First-principles data

HgPd7 (Fm-3m) by r2SCAN -> atomic volume 15.5 Å³/atom
TaMoSe2Te2 (P3m1), -1.6% biaxial strain in the (0001) plane by r2SCAN+rVV10 -> atomic volume 23.4 Å³/atom
La2MgZnN (P4/mmm), at 4.5 GPa by HSE06 -> atomic volume 21.4 Å³/atom
ZnAg2SiSSe3 (Cm), (100) in-plane biaxial strain of -0.8% by HSE06 -> atomic volume 23.3 Å³/atom
Zr4AlGe (I422) by r2SCAN+SOC -> atomic volume 20.5 Å³/atom
CoSb2-type IrN2 by HISS -> atomic volume 8.9 Å³/atom
MnGa (Cmcm) by PET-OMat-S (machine-learned potential) -> atomic volume 14.2 Å³/atom
BiInCsH (P3m1) by PBEsol -> atomic volume 32.3 Å³/atom
TiIn2Cl6 (C2/m) by optB88-vdW -> atomic volume 27.0 Å³/atom
Co8N (Fm-3m) by SevenNet-0 (machine-learned potential) -> atomic volume 10.5 Å³/atom
RhScTe (F-43m) by SCAN+rVV10 -> atomic volume 20.1 Å³/atom
AgBa2O2F (R-3m) by PET-OMAD-S (machine-learned potential) -> atomic volume 22.2 Å³/atom
GaIn3P3Sb (R3m), -3% strain applied along the [1-100] axis by PBEsol -> atomic volume 25.8 Å³/atom
ordered Ge0.9Si0.1 (R3m) by LDA -> atomic volume 21.6 Å³/atom
InAl2Y6Mg3 (Immm) by PET-OMat-S (machine-learned potential) -> atomic volume 25.5 Å³/atom
ordered Mg0.5Hg0.5S (P3m1) by PBEsol -> atomic volume 24.0 Å³/atom
AuAlSe2 (C2/c) by PET-OMat-S (machine-learned potential) -> atomic volume 22.9 Å³/atom
Pt3PdIr4 (I4/mmm) by PBEsol -> atomic volume 14.5 Å³/atom
VNbLu2O8 (I-4) by PBEsol -> atomic volume 11.5 Å³/atom
InTi3 (I4/mmm) by r2SCAN+D3(BJ)-ATM -> atomic volume 17.8 Å³/atom
Cr2Mo6Sc3Zr (R3m) by MACE-MPA-0 (machine-learned potential) -> atomic volume 17.4 Å³/atom
ZnHg4S2Te3 (R3m) by HSE06 -> atomic volume 30.2 Å³/atom
Ni5SiAs (P4/mmm), -1% strain applied along the [001] axis by PET-OMat-S (machine-learned potential) -> atomic volume 11.8 Å³/atom
zincblende BeSe by r2SCAN-L -> atomic volume 17.2 Å³/atom
NbTaSnO6 (Cm), (001) in-plane biaxial strain of +0.5% by r2SCAN -> atomic volume 14.9 Å³/atom
CuBaO2 (Cmcm) by PBEsol -> atomic volume 16.1 Å³/atom
Ta5W (Cmmm) by r2SCAN -> atomic volume 17.6 Å³/atom
AgCuBa2Ge6 (Amm2) by PBEsol -> atomic volume 21.4 Å³/atom
CdZn2SeTe2 (P3m1) by r2SCAN -> atomic volume 28.7 Å³/atom
NiCu5 (C2/m) by SevenNet-l3i5 (machine-learned potential) -> atomic volume 11.6 Å³/atom
AlMo2W (Ama2) by PET-MAD-S 1.6 (machine-learned potential) -> atomic volume 15.3 Å³/atom
MnCaF6 (R-3m) by N12 -> atomic volume 11.4 Å³/atom